DFT results

When holes in Ca4BiNTe [Cmcm, No. 63] is calculated with HSE06+SOC, the highest power factor over relaxation time (with a coefficient of at least 100 microvolt per K, 300 K) is 2.1 ×10¹⁰ W/(m K² s).
When Mg6MnVO8 [P4/mmm, No. 123] is calculated with r²SCAN+U, the highest phonon frequency is 697 cm-1, the highest longitudinal phonon frequency at gamma is 687 cm-1, the mean phonon frequency is 372 cm-1, the Debye temperature of the mean phonon frequency is 713 K, the widest phonon gap is 0 cm-1 and the zero point energy is 69.1 meV/atom.
We ran DFT (r2SCAN) on La2YB10O19 [C2, No. 5] and found that its net moment is 0.03 μB per atom.
We ran r²SCAN+SOC on Ag2MgO4 [I41/a, No. 88] (remark: The undoped crystal's own electrons and holes change the coefficient by 10 μV/K or more up to 10¹⁸ per cm³ at 900 K, and the second set's often at heavier doping and lower temperature too. Those values hang on the gap, and on giving electrons and holes the same relaxation time. r2SCAN usually makes a gap too narrow; The holes are so heavy that they may hop rather than move in bands, which the calculation assumes) and found that its undoped conductivity over relaxation time (900 K) is 0.0038 ×10¹⁸ per Ω m s.
When CdZnSe2 [R3m] is calculated with r²SCAN+rVV10 and r²SCAN, the largest longitudinal e is 0.16 C/m², the largest longitudinal d is 2.8 pC/N, the largest shear d is 5.4 pC/N, the size of hydrostatic d is 0.4 pC/N, the largest longitudinal g is 32.2 mV m/N and the largest thickness coupling k2 is 0.3 %.
When AgP3S6 [P2/c, No. 13] is calculated with r²SCAN+SOC, the undoped carriers of each sign (900 K) is 3.6e+15 per cm³.
We ran DFT (r2SCAN) on Y4PdAl [F-43m, No. 216] and found that its electron phonon coupling lambda is 0.52, its three lowest branches share of lambda is 8 %, its superconducting temperature is 1.0 K, its superconducting temperature anisotropic is 1.0 K, its superconducting temperature by McMillan's formula is 1.2 K and its superconducting temperature by Allen and Dynes formula is 1.2 K.
We ran HSE06+SOC on holes in ScP3O9 (scandium metaphosphate) [Cc, No. 9] (remark: The holes are so heavy that they may hop rather than move in bands, which the calculation assumes) and found that its Seebeck coefficient at 300 K (doping 1e+18 per cm³) is 720 μV/K, its Seebeck coefficient at 300 K (doping 1e+19 per cm³) is 522 μV/K, its Seebeck coefficient at 300 K (doping 1e+20 per cm³) is 325 μV/K and its Seebeck coefficient at 300 K (doping 1e+21 per cm³) is 131 μV/K.